Calculated properties

| crystal | system | functional | remark | result |
|---|---|---|---|---|
| wurtzite GaN | pair made of a vacancy on the gallium sublattice and a substitutional beryllium impurity at the gallium site, overall spin moment 1 μB when the defect charge is +1, 0 μB when it is 0, metastable arrangement when it is 0 | DFT-HSE06 | the same atoms are lower as another defect; such barriers missed their lab check, and real ones can be far lower | classical electron trapping barrier from configuration-coordinate potential energy curves, defect charge +1 before capture 0.26 eV; nonradiative electron capture barrier in the Marcus approximation, charge state +1 before capture 0.24 eV; ΔEb for h⁺ capture (Marcus), initial charge state 0 0.38 eV |
| amorphous-phase La₂O₃ | reaction La-O + NH3 → La-NH2 + H-O of one molecule with one La-O bond, for one 2.34 Å La–O linkage taken as typical, its attacked La having 7 bonds to O and its outgoing O bridging 4 La at 96°, 102° and 102° to the linkage | rev-vdW-DF2 on r2SCAN+rVV10 geometries | barely checked against measurements; a learned potential made the glass; other bonds change too; probably about 0.2 eV too low, to judge by coupled cluster on molecules; the search is unsure in glasses with a metal; includes the molecule's move from another atom, where it may react more easily; the attacked bond doesn't fully break; a higher saddle may lie on the way | reaction barrier measured from the molecule's most stable state beside the bond 1.42 eV |